Calculated properties

compound & system & theory & remark & result \\
\hline
amorphous phase of In-Ga-Zn-O with 3:1:1 cation stoichiometry & O atom (bonded to 3 In and 1 Zn; 3.62 Å from the defect) at an O vacancy (charge 0; the missing O was bonded to 2 In and 2 Zn; nearest metals In at 1.8 Å, Zn at 2.0 Å, Zn at 2.1 Å, In at 2.4 Å and Zn at 3.2 Å) & r²SCAN & not checked against measurements; a learned potential made the glass; with the core hole its sign may differ & initial-state O 1s binding-energy shift (relative to its element's mean in the defect-free film) -0.30 eV; initial-state O 1s binding-energy shift (relative to the same atom without the defect) 0.03 eV \\
amorphous phase of In-Ga-Zn-O with 4:1:1 cation stoichiometry & O atom (bonded to 2 In and 1 Ga; 2.68 Å from the defect) at an O vacancy (charge +2; the missing O was bonded to 2 In and 2 Ga; nearest metals Ga at 2.2 Å, In at 2.3 Å, In at 2.5 Å, Ga at 2.8 Å and Zn at 3.3 Å) & r²SCAN & not checked against measurements; a learned potential made the glass; includes a lasting rearrangement of the glass; without the cell's charged background, about 0.2 eV higher per unit of positive charge; with the core hole its sign may differ & initial-state O 1s binding-energy shift (relative to its element's mean in the defect-free film) 0.61 eV; initial-state O 1s binding-energy shift (relative to the same atom without the defect) 0.35 eV \\
amorphous In-Ga-O with In:Ga = 3:1 & O atom (bonded to 2 In and 1 Ga; 3.76 Å from the defect) at an O vacancy (charge +2; the missing O was bonded to 3 In; nearest metals In at 2.3 Å, In at 2.5 Å, In at 2.6 Å, In at 2.6 Å and Ga at 3.5 Å) & r²SCAN & not checked against measurements; a learned potential made the glass; without the cell's charged background, about 0.2 eV higher per unit of positive charge; with the core hole its sign may differ & initial-state O 1s binding-energy shift (relative to its element's mean in the defect-free film) -0.15 eV; initial-state O 1s binding-energy shift (relative to the same atom without the defect) -0.23 eV \\
am-InGaZnO4 & O atom (bonded to 2 Ga and 1 Zn; 3.84 Å from the defect) at an O vacancy holding one H (charge -1; as H on metal; the missing O was bonded to 3 In and 1 Ga; nearest metals In at 1.6 Å, In at 1.8 Å, In at 2.2 Å, Zn at 3.5 Å and Ga at 3.6 Å) & r²SCAN & not checked against measurements; a learned potential made the glass; metals trap two of the electrons, and in HSE06 such forms are almost never as stable as charge +1; without the cell's charged background, about 0.2 eV higher per unit of positive charge; with the core hole its sign may differ & initial-state O 1s binding-energy shift (relative to its element's mean in the defect-free film) 0.47 eV; initial-state O 1s binding-energy shift (relative to the same atom without the defect) 0.04 eV \\
amorphous phase of In-Ga-Zn-O with 1:2:1 cation stoichiometry & O atom (bonded to 1 In, 1 Ga and 1 Zn; 3.70 Å from the defect) at interstitial H (charge -1; as a hydroxyl; nearest metals Ga at 2.5 Å, Ga at 2.6 Å, Ga at 2.6 Å, In at 2.7 Å and Ga at 3.4 Å) & r²SCAN & not checked against measurements; a learned potential made the glass; metals trap two of the electrons, and in HSE06 such forms are almost never as stable as charge +1; includes a lasting rearrangement of the glass; without the cell's charged background, about 0.2 eV higher per unit of positive charge; with the core hole its sign may differ & initial-state O 1s binding-energy shift (relative to its element's mean in the defect-free film) -0.52 eV; initial-state O 1s binding-energy shift (relative to the same atom without the defect) 0.12 eV \\
amorphous In-Ga-Zn oxide (In:Ga:Zn = 5:1:3) & O atom (bonded to 3 In; 3.67 Å from the defect) at an O vacancy holding one H (charge +1; as H on metal; the missing O was bonded to 3 In and 1 Zn; nearest metals In at 2.0 Å, In at 2.2 Å, Zn at 2.2 Å, In at 2.7 Å and In at 3.5 Å) & r²SCAN & not checked against measurements; a learned potential made the glass; without the cell's charged background, about 0.2 eV higher per unit of positive charge; with the core hole its sign may differ & initial-state O 1s binding-energy shift (relative to its element's mean in the defect-free film) -0.07 eV; initial-state O 1s binding-energy shift (relative to the same atom without the defect) -0.02 eV \\
amorphous In-Zn-O with In:Zn = 1:3 & O atom (bonded to 1 In and 3 Zn; 3.30 Å from the defect) at an O vacancy (charge 0; the missing O was bonded to 4 Zn; nearest metals Zn at 1.5 Å, Zn at 1.9 Å, Zn at 2.2 Å, Zn at 2.3 Å and Zn at 3.3 Å) & r²SCAN & not checked against measurements; a learned potential made the glass; includes a lasting rearrangement of the glass; with the core hole its sign may differ & initial-state O 1s binding-energy shift (relative to its element's mean in the defect-free film) -0.24 eV; initial-state O 1s binding-energy shift (relative to the same atom without the defect) -0.09 eV \\
amorphous phase of In-Ga-Zn-O with 10:1:1 cation stoichiometry & O atom (neighbours In at 2.12 Å (which has 5 O), In at 2.18 Å (6 O), In at 2.26 Å (6 O); 2.78 Å from the defect) at interstitial H (charge -1; as H on metal; nearest metals In at 1.9 Å, In at 2.3 Å, In at 2.9 Å, Ga at 3.1 Å and Ga at 3.4 Å) & r²SCAN & not checked against measurements; a learned potential made the glass; usually not the lowest form at this charge; without the cell's charged background, about 0.2 eV higher per unit of positive charge; with the core hole its sign may differ & initial-state O 1s binding-energy shift (relative to its element's mean in the defect-free film) -0.25 eV; initial-state O 1s binding-energy shift (relative to the same atom without the defect) -0.25 eV \\
amorphous phase of In-Ga-Zn-O with 2:1:1 cation stoichiometry & O atom (bonded to 1 Ga and 2 Zn; 3.38 Å from the defect) at an O vacancy holding one H (charge -1; as H on metal; the missing O was bonded to 1 In and 2 Ga; nearest metals Ga at 1.9 Å, In at 2.0 Å, Ga at 2.7 Å, Zn at 3.1 Å and Zn at 3.3 Å) & r²SCAN & not checked against measurements; a learned potential made the glass; it may ionize in a larger cell; metals trap two of the electrons, and in HSE06 such forms are almost never as stable as charge +1; without the cell's charged background, about 0.2 eV higher per unit of positive charge; with the core hole its sign may differ & initial-state O 1s binding-energy shift (relative to its element's mean in the defect-free film) -0.45 eV; initial-state O 1s binding-energy shift (relative to the same atom without the defect) 0.08 eV \\
amorphous phase of In-Ga-Zn-O with 4:2:3 cation stoichiometry & O atom (bonded to 1 In, 1 Ga and 2 Zn; 3.92 Å from the defect) at interstitial H (charge -1; as H on metal; nearest metals In at 1.9 Å, Ga at 2.0 Å, Ga at 2.1 Å, Ga at 2.8 Å and Zn at 3.4 Å) & r²SCAN & not checked against measurements; a learned potential made the glass; usually not the lowest form at this charge; without the cell's charged background, about 0.2 eV higher per unit of positive charge; with the core hole its sign may differ & initial-state O 1s binding-energy shift (relative to its element's mean in the defect-free film) 0.12 eV; initial-state O 1s binding-energy shift (relative to the same atom without the defect) -0.24 eV \\
am-Ga2O3 & O atom (bonded to 3 Ga; 3.40 Å from the defect) at interstitial H (charge +1; as a hydroxyl; nearest metals Ga at 2.3 Å, Ga at 2.4 Å, Ga at 2.5 Å, Ga at 2.7 Å and Ga at 3.1 Å) & r²SCAN & not checked against measurements; a learned potential made the glass; without the cell's charged background, about 0.2 eV higher per unit of positive charge; with the core hole its sign may differ & initial-state O 1s binding-energy shift (relative to its element's mean in the defect-free film) 0.09 eV; initial-state O 1s binding-energy shift (relative to the same atom without the defect) -0.07 eV \\
amorphous phase of In-Ga-Zn-O with 2:1:3 cation stoichiometry & O atom (bonded to 1 In and 3 Zn; 2.58 Å from the defect) at an O vacancy holding one H (charge -1; as H on metal; the missing O was bonded to 1 In, 1 Ga and 2 Zn; nearest metals In at 1.9 Å, Ga at 1.9 Å, Zn at 2.4 Å, Zn at 2.4 Å and Zn at 3.4 Å) & r²SCAN & not checked against measurements; a learned potential made the glass; it may ionize in a larger cell; metals trap two of the electrons, and in HSE06 such forms are almost never as stable as charge +1; without the cell's charged background, about 0.2 eV higher per unit of positive charge; with the core hole its sign may differ & initial-state O 1s binding-energy shift (relative to its element's mean in the defect-free film) -0.07 eV; initial-state O 1s binding-energy shift (relative to the same atom without the defect) -0.05 eV \\
amorphous HfO2 on amorphous InGaZn4O7 & model's only O atom bonded to one Ga, one Hf and one Zn in the amorphous InGaZn4O7 in a stack & PBEsol on HSE06 geometries & atoms' shifts narrowly missed their lab check; one small model of the interface & initial-state O 1s binding-energy shift (relative to the mean line inside the amorphous InGaZn4O7) -0.30 eV \\
amorphous phase of In-Ga-Zn-O with 1:3:2 cation stoichiometry & O atom (bonded to 2 In and 1 Ga; 3.19 Å from the defect) at an O vacancy holding one H (charge -1; as H on metal; the missing O was bonded to 1 In, 1 Ga and 1 Zn; nearest metals Zn at 1.5 Å, Ga at 1.6 Å, In at 2.4 Å, Ga at 3.1 Å and Zn at 3.3 Å) & r²SCAN & not checked against measurements; a learned potential made the glass; the structure isn't a minimum in HSE06; metals trap two of the electrons, and in HSE06 such forms are almost never as stable as charge +1; without the cell's charged background, about 0.2 eV higher per unit of positive charge; with the core hole its sign may differ & initial-state O 1s binding-energy shift (relative to its element's mean in the defect-free film) -0.61 eV; initial-state O 1s binding-energy shift (relative to the same atom without the defect) -0.13 eV \\
amorphous In-Ga-O with In:Ga = 1:5 & O atom (bonded to 3 Ga; 3.00 Å from the defect) at interstitial H (charge -1; as a hydroxyl; nearest metals Ga at 2.4 Å, Ga at 2.7 Å, In at 2.7 Å, Ga at 2.9 Å and Ga at 3.6 Å) & r²SCAN & not checked against measurements; a learned potential made the glass; metals trap two of the electrons, and in HSE06 such forms are almost never as stable as charge +1; includes a lasting rearrangement of the glass; without the cell's charged background, about 0.2 eV higher per unit of positive charge; with the core hole its sign may differ & initial-state O 1s binding-energy shift (relative to its element's mean in the defect-free film) -0.35 eV; initial-state O 1s binding-energy shift (relative to the same atom without the defect) -0.13 eV \\
amorphous In-Zn oxide (In:Zn = 1:2) & O atom (bonded to 2 In and 2 Zn; 2.49 Å from the defect) at an O vacancy holding two H (charge 0; as two H on metals; the missing O was bonded to 2 In and 2 Zn; nearest metals Zn at 1.9 Å, In at 2.1 Å, In at 2.2 Å, Zn at 3.0 Å and Zn at 3.3 Å) & r²SCAN & not checked against measurements; a learned potential made the glass; with the core hole its sign may differ & initial-state O 1s binding-energy shift (relative to its element's mean in the defect-free film) -0.14 eV; initial-state O 1s binding-energy shift (relative to the same atom without the defect) -0.08 eV \\
amorphous In-Ga-O with In:Ga = 1:1 & O atom (bonded to 3 In and 1 Ga; 2.94 Å from the defect) at an O vacancy holding one H (charge -1; as H on metal; the missing O was bonded to 1 In and 2 Ga; nearest metals Ga at 1.9 Å, Ga at 2.0 Å, In at 2.2 Å, In at 3.1 Å and Ga at 3.2 Å) & r²SCAN & not checked against measurements; a learned potential made the glass; it may ionize in a larger cell; metals trap two of the electrons, and in HSE06 such forms are almost never as stable as charge +1; without the cell's charged background, about 0.2 eV higher per unit of positive charge; with the core hole its sign may differ & initial-state O 1s binding-energy shift (relative to its element's mean in the defect-free film) -0.52 eV; initial-state O 1s binding-energy shift (relative to the same atom without the defect) -0.19 eV \\
amorphous phase of In-Ga-Zn-O with 2:3:1 cation stoichiometry & O atom (bonded to 2 In, 1 Ga and 1 Zn; 3.21 Å from the defect) at an O vacancy holding two H (charge +2; as one H on metal and a hydroxyl; the missing O was bonded to 1 In and 2 Ga; nearest metals Ga at 2.0 Å, In at 2.0 Å, Ga at 2.5 Å, Zn at 3.5 Å and Ga at 3.5 Å) & r²SCAN & not checked against measurements; a learned potential made the glass; without the cell's charged background, about 0.2 eV higher per unit of positive charge; with the core hole its sign may differ & initial-state O 1s binding-energy shift (relative to its element's mean in the defect-free film) 0.53 eV; initial-state O 1s binding-energy shift (relative to the same atom without the defect) -0.02 eV \\
amorphous Ga-Zn-O with Ga:Zn = 1:2 & O atom (bonded to 2 Ga and 2 Zn; 3.26 Å from the defect) at an O vacancy holding two H (charge +2; as one H on metal and a hydroxyl; the missing O was bonded to 1 Ga and 3 Zn; nearest metals Ga at 1.9 Å, Zn at 1.9 Å, Zn at 2.1 Å, Zn at 2.8 Å and Zn at 3.3 Å) & r²SCAN & not checked against measurements; a learned potential made the glass; without the cell's charged background, about 0.2 eV higher per unit of positive charge; with the core hole its sign may differ & initial-state O 1s binding-energy shift (relative to its element's mean in the defect-free film) 0.95 eV; initial-state O 1s binding-energy shift (relative to the same atom without the defect) 0.30 eV \\
amorphous phase of In-Ga-Zn-O with 2:1:2 cation stoichiometry & O atom (bonded to 2 In and 2 Zn; 3.27 Å from the defect) at interstitial H (charge -1; as H on metal; nearest metals Zn at 1.6 Å, Ga at 1.8 Å, In at 3.0 Å, Zn at 3.5 Å and In at 3.5 Å) & r²SCAN & not checked against measurements; a learned potential made the glass; usually not the lowest form at this charge; includes a lasting rearrangement of the glass; without the cell's charged background, about 0.2 eV higher per unit of positive charge; with the core hole its sign may differ & initial-state O 1s binding-energy shift (relative to its element's mean in the defect-free film) 0.23 eV; initial-state O 1s binding-energy shift (relative to the same atom without the defect) 0.17 eV \\
amorphous In-Zn-O with In:Zn = 1:1 & O atom (bonded to 3 In and 1 Zn; 3.63 Å from the defect) at an O vacancy holding two H (charge +2; as one H on metal and a hydroxyl; the missing O was bonded to 2 In and 1 Zn; nearest metals Zn at 1.9 Å, In at 2.0 Å, In at 2.3 Å, In at 3.2 Å and In at 3.4 Å) & r²SCAN & not checked against measurements; a learned potential made the glass; without the cell's charged background, about 0.2 eV higher per unit of positive charge; with the core hole its sign may differ & initial-state O 1s binding-energy shift (relative to its element's mean in the defect-free film) 0.20 eV; initial-state O 1s binding-energy shift (relative to the same atom without the defect) 0.28 eV \\
amorphous phase of In-Ga-Zn-O with 3:2:1 cation stoichiometry & O atom (bonded to 3 In; 1.58 Å from the defect) at interstitial H (charge +1; as a hydroxyl; nearest metals Ga at 2.4 Å, In at 2.6 Å, In at 2.9 Å, In at 2.9 Å and In at 3.1 Å) & r²SCAN & not checked against measurements; a learned potential made the glass; includes a lasting rearrangement of the glass; without the cell's charged background, about 0.2 eV higher per unit of positive charge; with the core hole its sign may differ & initial-state O 1s binding-energy shift (relative to its element's mean in the defect-free film) -0.03 eV; initial-state O 1s binding-energy shift (relative to the same atom without the defect) 0.48 eV \\
amorphous Ga-Zn oxide (Ga:Zn = 2:1) & O atom (bonded to 3 Ga; 3.95 Å from the defect) at interstitial H (charge -1; as a hydroxyl; nearest metals Zn at 2.6 Å, Zn at 2.6 Å, Zn at 2.6 Å, Zn at 2.7 Å and Zn at 2.7 Å) & r²SCAN & not checked against measurements; a learned potential made the glass; metals trap two of the electrons, and in HSE06 such forms are almost never as stable as charge +1; includes a lasting rearrangement of the glass; without the cell's charged background, about 0.2 eV higher per unit of positive charge; with the core hole its sign may differ & initial-state O 1s binding-energy shift (relative to its element's mean in the defect-free film) -0.49 eV; initial-state O 1s binding-energy shift (relative to the same atom without the defect) 0.14 eV \\
amorphous In-Ga-O with In:Ga = 1:2 & O atom (bonded to 2 In and 1 Ga; 3.87 Å from the defect) at an O vacancy holding one H (charge -1; as H on metal; the missing O was bonded to 2 In and 2 Ga; nearest metals Ga at 1.9 Å, Ga at 2.4 Å, In at 2.5 Å, In at 2.6 Å and In at 2.7 Å) & r²SCAN & not checked against measurements; a learned potential made the glass; metals trap two of the electrons, and in HSE06 such forms are almost never as stable as charge +1; without the cell's charged background, about 0.2 eV higher per unit of positive charge; with the core hole its sign may differ & initial-state O 1s binding-energy shift (relative to its element's mean in the defect-free film) -0.12 eV; initial-state O 1s binding-energy shift (relative to the same atom without the defect) -0.05 eV \\